First-principles data

Zn4SeS3 (P-43m), p-type conduction
functional: HSE06+SOC
Seebeck coefficient (1e+18 cm⁻³ doping, 900 K): 716 uV/K
Seebeck coefficient (1e+19 cm⁻³ doping, 900 K): 518 uV/K
Seebeck coefficient (1e+20 cm⁻³ doping, 900 K): 324 uV/K
Seebeck coefficient (1e+21 cm⁻³ doping, 900 K): 156 uV/K

HgC12N6H8Br2 (P-1), p-type conduction
functional: HSE06+SOC
Seebeck coefficient (1e+18 cm⁻³ doping, 900 K): 731 uV/K
Seebeck coefficient (1e+19 cm⁻³ doping, 900 K): 532 uV/K
Seebeck coefficient (1e+20 cm⁻³ doping, 900 K): 334 uV/K
Seebeck coefficient (1e+21 cm⁻³ doping, 900 K): 135 uV/K

CdBeSe2 (Cm), electrons
functional: r²SCAN+SOC
Seebeck coefficient (1e+18 cm⁻³ doping, 900 K): -425 uV/K
Seebeck coefficient (1e+19 cm⁻³ doping, 900 K): -234 uV/K
Seebeck coefficient (1e+20 cm⁻³ doping, 900 K): -87 uV/K

Ga2Ca5Sb6 (Pbam), negative charge carriers (e⁻)
functional: HSE06+SOC
Seebeck coefficient (1e+18 cm⁻³ doping, 900 K): -43 uV/K
Seebeck coefficient (1e+19 cm⁻³ doping, 900 K): -109 uV/K
Seebeck coefficient (1e+20 cm⁻³ doping, 900 K): -170 uV/K
Seebeck coefficient (1e+21 cm⁻³ doping, 900 K): -38 uV/K

AlCsBr4 (Pnma), p-type conduction
functional: HSE06+SOC
Seebeck coefficient (1e+18 cm⁻³ doping, 900 K): 786 uV/K
Seebeck coefficient (1e+19 cm⁻³ doping, 900 K): 588 uV/K
Seebeck coefficient (1e+20 cm⁻³ doping, 900 K): 390 uV/K
Seebeck coefficient (1e+21 cm⁻³ doping, 900 K): 196 uV/K

BaMg4Si3 (P4/mmm), holes
functional: r²SCAN+SOC
remark: The undoped crystal's own electrons and holes change the coefficient by 10 μV/K or more up to 10²¹ per cm³ at 300 K, up to 10²¹ at 600 K and up to 10²¹ at 900 K, and the second set's often at heavier doping and lower temperature too. Those values hang on the overlap, and on giving electrons and holes the same relaxation time. r2SCAN can close a real gap. HSE06 gives these bands no gap
Seebeck coefficient (1e+18 cm⁻³ doping, 900 K): 42 uV/K
Seebeck coefficient (1e+19 cm⁻³ doping, 900 K): 43 uV/K
Seebeck coefficient (1e+20 cm⁻³ doping, 900 K): 54 uV/K
Seebeck coefficient (1e+21 cm⁻³ doping, 900 K): 88 uV/K

ThB6 (Pm-3m), p-type conduction
functional: r²SCAN+SOC
remark: The undoped crystal's own electrons and holes change the coefficient by 10 μV/K or more up to 10²¹ per cm³ at 300 K, up to 10²¹ at 600 K and up to 10²¹ at 900 K, and the second set's often at heavier doping and lower temperature too. Those values, of which some even have their sign reversed, hang on the overlap, and on giving electrons and holes the same relaxation time. r2SCAN can close a real gap
Seebeck coefficient (1e+18 cm⁻³ doping, 900 K): -3 uV/K
Seebeck coefficient (1e+19 cm⁻³ doping, 900 K): -3 uV/K
Seebeck coefficient (1e+20 cm⁻³ doping, 900 K): -3 uV/K
Seebeck coefficient (1e+21 cm⁻³ doping, 900 K): -4 uV/K

UO2(H2AsO4)2·H2O (C2/c), negative charge carriers (e⁻)
functional: r²SCAN+SOC
remark: The electrons are so heavy that they may hop rather than move in bands, which the calculation assumes
Seebeck coefficient (1e+18 cm⁻³ doping, 900 K): -818 uV/K
Seebeck coefficient (1e+19 cm⁻³ doping, 900 K): -620 uV/K
Seebeck coefficient (1e+20 cm⁻³ doping, 900 K): -421 uV/K
Seebeck coefficient (1e+21 cm⁻³ doping, 900 K): -218 uV/K

Bi2O2Se (C2/c), negative charge carriers (e⁻)
functional: HSE06+SOC
Seebeck coefficient (1e+18 cm⁻³ doping, 900 K): -574 uV/K
Seebeck coefficient (1e+19 cm⁻³ doping, 900 K): -377 uV/K
Seebeck coefficient (1e+20 cm⁻³ doping, 900 K): -191 uV/K
Seebeck coefficient (1e+21 cm⁻³ doping, 900 K): -67 uV/K

RhTbSi3 (I4mm), negative charge carriers (e⁻)
functional: r²SCAN+SOC
remark: The undoped crystal's own electrons and holes change the coefficient by 10 μV/K or more up to 10²¹ per cm³ at 300 K, up to 10²¹ at 600 K and up to 10²¹ at 900 K, and the second set's often at heavier doping and lower temperature too. Those values, of which some even have their sign reversed, hang on the overlap, and on giving electrons and holes the same relaxation time. In the DFT code and without spin-orbit coupling, HSE06 gives these bands no gap
Seebeck coefficient (1e+18 cm⁻³ doping, 900 K): 5 uV/K
Seebeck coefficient (1e+19 cm⁻³ doping, 900 K): 5 uV/K
Seebeck coefficient (1e+20 cm⁻³ doping, 900 K): 5 uV/K
Seebeck coefficient (1e+21 cm⁻³ doping, 900 K): 4 uV/K

CuNbO3 (P21/c), electrons
functional: r²SCAN+SOC
remark: The undoped crystal's own electrons and holes change the coefficient by 10 μV/K or more up to 10¹⁸ per cm³ at 600 K and up to 10¹⁹ at 900 K, and the second set's often at heavier doping and lower temperature too. Those values hang on the gap, and on giving electrons and holes the same relaxation time. r2SCAN usually makes a gap too narrow. HSE06 gives these bands a gap of 1.80 eV
Seebeck coefficient (1e+18 cm⁻³ doping, 900 K): -446 uV/K
Seebeck coefficient (1e+19 cm⁻³ doping, 900 K): -493 uV/K
Seebeck coefficient (1e+20 cm⁻³ doping, 900 K): -358 uV/K
Seebeck coefficient (1e+21 cm⁻³ doping, 900 K): -181 uV/K

ZrHfO4 (Cmmm), p-type conduction
functional: r²SCAN+SOC
Seebeck coefficient (1e+18 cm⁻³ doping, 900 K): 730 uV/K
Seebeck coefficient (1e+19 cm⁻³ doping, 900 K): 532 uV/K
Seebeck coefficient (1e+20 cm⁻³ doping, 900 K): 336 uV/K
Seebeck coefficient (1e+21 cm⁻³ doping, 900 K): 160 uV/K

Sc2O2(SeO3) (P21/c), electrons
functional: HSE06+SOC
Seebeck coefficient (1e+18 cm⁻³ doping, 900 K): -716 uV/K
Seebeck coefficient (1e+19 cm⁻³ doping, 900 K): -518 uV/K
Seebeck coefficient (1e+20 cm⁻³ doping, 900 K): -321 uV/K
Seebeck coefficient (1e+21 cm⁻³ doping, 900 K): -135 uV/K

SnBeAg2Te4 (I-42m), p-type conduction
functional: r²SCAN+SOC
remark: The undoped crystal's own electrons and holes change the coefficient by 10 μV/K or more up to 10²⁰ per cm³ at 300 K, up to 10²⁰ at 600 K and up to 10²¹ at 900 K, and the second set's often at heavier doping and lower temperature too. Those values, of which some even have their sign reversed, hang on the overlap, and on giving electrons and holes the same relaxation time. r2SCAN can close a real gap
Seebeck coefficient (1e+18 cm⁻³ doping, 900 K): -9 uV/K
Seebeck coefficient (1e+19 cm⁻³ doping, 900 K): -6 uV/K
Seebeck coefficient (1e+20 cm⁻³ doping, 900 K): 27 uV/K
Seebeck coefficient (1e+21 cm⁻³ doping, 900 K): 104 uV/K

Ge3Si13 (P1), holes
functional: HSE06+SOC
Seebeck coefficient (1e+18 cm⁻³ doping, 900 K): 612 uV/K
Seebeck coefficient (1e+19 cm⁻³ doping, 900 K): 446 uV/K
Seebeck coefficient (1e+20 cm⁻³ doping, 900 K): 252 uV/K
Seebeck coefficient (1e+21 cm⁻³ doping, 900 K): 83 uV/K

Be5Hf (P6/mmm), p-type conduction
functional: r²SCAN+SOC
remark: The undoped crystal's own electrons and holes change the coefficient by 10 μV/K or more up to 10²¹ per cm³ at 300 K, up to 10²¹ at 600 K and up to 10²¹ at 900 K, and the second set's often at heavier doping and lower temperature too. Those values hang on the overlap, and on giving electrons and holes the same relaxation time. HSE06 gives these bands no gap
Seebeck coefficient (1e+18 cm⁻³ doping, 900 K): 17 uV/K
Seebeck coefficient (1e+19 cm⁻³ doping, 900 K): 17 uV/K
Seebeck coefficient (1e+20 cm⁻³ doping, 900 K): 17 uV/K
Seebeck coefficient (1e+21 cm⁻³ doping, 900 K): 20 uV/K

β-HgI2O6, negative charge carriers (e⁻)
functional: r²SCAN+SOC
Seebeck coefficient (1e+18 cm⁻³ doping, 900 K): -728 uV/K
Seebeck coefficient (1e+19 cm⁻³ doping, 900 K): -530 uV/K
Seebeck coefficient (1e+20 cm⁻³ doping, 900 K): -333 uV/K
Seebeck coefficient (1e+21 cm⁻³ doping, 900 K): -148 uV/K

AgBaSeF (P4/nmm), p-type conduction
functional: r²SCAN+SOC
Seebeck coefficient (1e+18 cm⁻³ doping, 900 K): 688 uV/K
Seebeck coefficient (1e+19 cm⁻³ doping, 900 K): 490 uV/K
Seebeck coefficient (1e+20 cm⁻³ doping, 900 K): 296 uV/K
Seebeck coefficient (1e+21 cm⁻³ doping, 900 K): 123 uV/K

BaZnOSe (Cmcm), electrons
functional: HSE06+SOC
Seebeck coefficient (1e+18 cm⁻³ doping, 900 K): -556 uV/K
Seebeck coefficient (1e+19 cm⁻³ doping, 900 K): -360 uV/K
Seebeck coefficient (1e+20 cm⁻³ doping, 900 K): -178 uV/K

Ca3UO6 (R-3), electrons
functional: r²SCAN+SOC
remark: The electrons are so heavy that they may hop rather than move in bands, which the calculation assumes
Seebeck coefficient (1e+18 cm⁻³ doping, 900 K): -814 uV/K
Seebeck coefficient (1e+19 cm⁻³ doping, 900 K): -616 uV/K
Seebeck coefficient (1e+20 cm⁻³ doping, 900 K): -417 uV/K
Seebeck coefficient (1e+21 cm⁻³ doping, 900 K): -212 uV/K

PtFeZr2Sb2 (I-42d), p-type conduction
functional: r²SCAN+SOC
remark: The undoped crystal's own electrons and holes change the coefficient by 10 μV/K or more up to 10¹⁸ per cm³ at 900 K, and the second set's often at heavier doping and lower temperature too. Those values hang on the gap, and on giving electrons and holes the same relaxation time. HSE06 gives these bands a gap of 1.54 eV
Seebeck coefficient (1e+18 cm⁻³ doping, 900 K): 504 uV/K
Seebeck coefficient (1e+19 cm⁻³ doping, 900 K): 619 uV/K
Seebeck coefficient (1e+20 cm⁻³ doping, 900 K): 427 uV/K
Seebeck coefficient (1e+21 cm⁻³ doping, 900 K): 232 uV/K

LiMo2O9As (Pmmn), negative charge carriers (e⁻)
functional: r²SCAN+SOC
Seebeck coefficient (1e+18 cm⁻³ doping, 900 K): -774 uV/K
Seebeck coefficient (1e+19 cm⁻³ doping, 900 K): -576 uV/K
Seebeck coefficient (1e+20 cm⁻³ doping, 900 K): -378 uV/K
Seebeck coefficient (1e+21 cm⁻³ doping, 900 K): -182 uV/K

Ga2Ca2GeO7 (P2_1), negative charge carriers (e⁻)
functional: HSE06+SOC
Seebeck coefficient (1e+18 cm⁻³ doping, 900 K): -521 uV/K
Seebeck coefficient (1e+19 cm⁻³ doping, 900 K): -325 uV/K
Seebeck coefficient (1e+20 cm⁻³ doping, 900 K): -146 uV/K

GaSnO4B (Pnma), p-type conduction
functional: r²SCAN+SOC
Seebeck coefficient (1e+18 cm⁻³ doping, 900 K): 717 uV/K
Seebeck coefficient (1e+19 cm⁻³ doping, 900 K): 519 uV/K
Seebeck coefficient (1e+20 cm⁻³ doping, 900 K): 322 uV/K
Seebeck coefficient (1e+21 cm⁻³ doping, 900 K): 138 uV/K

rock-salt RbI, p-type conduction
functional: HSE06+SOC
Seebeck coefficient (1e+18 cm⁻³ doping, 900 K): 778 uV/K
Seebeck coefficient (1e+19 cm⁻³ doping, 900 K): 580 uV/K
Seebeck coefficient (1e+20 cm⁻³ doping, 900 K): 382 uV/K
Seebeck coefficient (1e+21 cm⁻³ doping, 900 K): 195 uV/K

Cu2MgSiTe4 (I-42m), electrons
functional: r²SCAN+SOC
remark: The undoped crystal's own electrons and holes change the coefficient by 10 μV/K or more up to 10¹⁸ per cm³ at 900 K, and the second set's often at heavier doping and lower temperature too. Those values hang on the gap, and on giving electrons and holes the same relaxation time. r2SCAN usually makes a gap too narrow. HSE06 gives these bands a gap of 1.37 eV
Seebeck coefficient (1e+18 cm⁻³ doping, 900 K): -467 uV/K
Seebeck coefficient (1e+19 cm⁻³ doping, 900 K): -436 uV/K
Seebeck coefficient (1e+20 cm⁻³ doping, 900 K): -253 uV/K
Seebeck coefficient (1e+21 cm⁻³ doping, 900 K): -115 uV/K

LaSeF (P6_3/mmc), negative charge carriers (e⁻)
functional: HSE06+SOC
Seebeck coefficient (1e+18 cm⁻³ doping, 900 K): -511 uV/K
Seebeck coefficient (1e+19 cm⁻³ doping, 900 K): -315 uV/K
Seebeck coefficient (1e+20 cm⁻³ doping, 900 K): -141 uV/K

Al2Cu2SeS3 (C2), p-type conduction
functional: r²SCAN+SOC
Seebeck coefficient (1e+18 cm⁻³ doping, 900 K): 784 uV/K
Seebeck coefficient (1e+19 cm⁻³ doping, 900 K): 586 uV/K
Seebeck coefficient (1e+20 cm⁻³ doping, 900 K): 391 uV/K
Seebeck coefficient (1e+21 cm⁻³ doping, 900 K): 214 uV/K

Nb2Sr3O8 (R-3m), p-type conduction
functional: HSE06+SOC
Seebeck coefficient (1e+18 cm⁻³ doping, 900 K): 857 uV/K
Seebeck coefficient (1e+19 cm⁻³ doping, 900 K): 658 uV/K
Seebeck coefficient (1e+20 cm⁻³ doping, 900 K): 460 uV/K
Seebeck coefficient (1e+21 cm⁻³ doping, 900 K): 262 uV/K

InBiBa4O8 (Cmmm), negative charge carriers (e⁻)
functional: r²SCAN+SOC
Seebeck coefficient (1e+18 cm⁻³ doping, 900 K): -578 uV/K
Seebeck coefficient (1e+19 cm⁻³ doping, 900 K): -382 uV/K
Seebeck coefficient (1e+20 cm⁻³ doping, 900 K): -197 uV/K
Seebeck coefficient (1e+21 cm⁻³ doping, 900 K): -76 uV/K

B32 GaLi, negative charge carriers (e⁻)
functional: HSE06+SOC
Seebeck coefficient (1e+18 cm⁻³ doping, 900 K): 0 uV/K
Seebeck coefficient (1e+19 cm⁻³ doping, 900 K): -1 uV/K
Seebeck coefficient (1e+20 cm⁻³ doping, 900 K): -11 uV/K
Seebeck coefficient (1e+21 cm⁻³ doping, 900 K): -81 uV/K

InYBa3S6 (R-3c), negative charge carriers (e⁻)
functional: HSE06+SOC
Seebeck coefficient (1e+18 cm⁻³ doping, 900 K): -691 uV/K
Seebeck coefficient (1e+19 cm⁻³ doping, 900 K): -494 uV/K
Seebeck coefficient (1e+20 cm⁻³ doping, 900 K): -304 uV/K
Seebeck coefficient (1e+21 cm⁻³ doping, 900 K): -140 uV/K